First-principles data

HSE03 run on MoVS3Te (space group P3m1), neutral tellurium-on-sulfur antisite (site 3 of 3), 24 atoms per supercell finished: net spin magnetisation per cell = 2.268 μ_B, largest atomic spin magnetic moment = 1.258 μ_B
DFT (r2SCAN) run on cubic AlAs, neutral aluminum-on-arsenic antisite, 32 atoms per supercell finished: largest atomic spin magnetic moment = 0.168 μ_B